First-principles data

We ran rev-vdW-DF2//r2SCAN+rVV10 on the reaction [C2H3O2]* + Ti(NMe2)4 → NMe2* + [C2H3O2]Ti(NMe2)3 (Ti(NMe2)4 = tetrakis(dimethylamido)titanium) at a full inhibitor layer of acetic acid (bound by AcOH + OH* → C2H3O2* + H2O; 3.4 per nm²) on amorphous SiO2 with 4.1 OH/nm² (simulation cell cross-section 1.45 nm²) (remark: not checked against measurements; from a constrained structure, not a true saddle; one patch of a glass that a learned potential made; the slab has a lower form) and found that its apparent barrier (transition state vs. separated reactants) is 0.17 eV and its ΔE‡ (from the adsorbed state) is 0.79 eV.
When solid Ti2(C4H11N)4(NtBu)2Cl4 (C4H11N has SMILES CC(C)(C)N) (molecular crystal, space group P21/c, 2 formula units per primitive cell) is calculated with rev-vdW-DF2, the ρ_calc is 1.268 g/cm^3 and the lattice parameter (unique axis) is 10.306 Å.